{"formula": "monoclinic ordered Y3Zn2Al0.5Ga0.5", "sg": "No. 12", "xc": "r²SCAN+SOC", "remark": "doubtful: it includes the strain energy of another functional's geometry", "formation energy [eV per atom]": -0.47}
{"formula": "monoclinic ordered Ga0.2Sc0.4In0.4N", "sg": "No. 12", "xc": "DFT-LDA", "calculated smallest direct gap [eV]": 1.508}
{"formula": "tetragonal Ag2 Co1 Cu1 N2 Sr4", "sg": "No. 139", "xc": "HSE06 hybrid DFT", "formation energy [eV per atom]": -0.33}
{"formula": "tetragonal C2 Sr1 Ti2", "sg": "No. 139", "xc": "optB88-vdW", "volume [Å³ per atom]": 16.6}
{"formula": "tetragonal ordered Ga0.6In0.4Bi", "sg": "No. 119", "case": "+1.6% biaxial strain in the (100) plane", "xc": "r2SCAN meta-GGA", "calculated band gap [eV]": 0.00}
{"formula": "tetragonal Li1 Zr5", "sg": "No. 123", "xc": "r2SCAN meta-GGA", "density [g/cm³]": 5.708, "mean distance to the nearest neighbour [Å]": 3.128, "lattice constant a [Å]": 3.207, "lattice constant c [Å]": 13.10, "mean distance from the Li site to its 12 nearest neighbours [Å]": 3.136}
{"formula": "fluorite-type MgF2", "xc": "GGA-PBEsol", "energy relative to the rutile structure [meV/atom]": 137.1}
{"formula": "V2CSn MAX phase", "xc": "DFT-LDA", "calculated band gap [eV]": 0.00}
{"formula": "monoclinic Ag3 Ca2 Ga1", "sg": "No. 8", "xc": "r²SCAN+SOC", "remark": "doubtful: it includes the strain energy of another functional's geometry", "formation energy [eV per atom]": -0.35}
{"formula": "monoclinic ordered Hf2.5Ti0.5MoGa2", "sg": "No. 8", "xc": "vdW-DF2", "remark": "doubtful: it includes the strain energy of another functional's geometry", "formation energy [eV per atom]": -0.21}
{"formula": "tetragonal Fe2 Ge1 Si1 Y1", "sg": "No. 107", "case": "+1.5% biaxial strain in the (001) plane", "xc": "HSE06 hybrid DFT", "remark": "doubtful: it relaxed to a cell whose proportions differ from the given one's by over 8%", "lowest optical phonon at the zone centre (negative if imaginary) [cm⁻¹]": 137.7}
{"formula": "cubic Al1 Mo1 Ta1 Ti1", "sg": "No. 216", "xc": "DFT-LDA", "shear modulus (Hill average) [GPa]": 51.82, "Young's modulus (Hill average) [GPa]": 142.6, "elastic constant C11 [GPa]": 229.5, "elastic constant C12 [GPa]": 173.3, "elastic constant C44 [GPa]": 78.01, "Poisson's ratio (Hill average)": 0.376}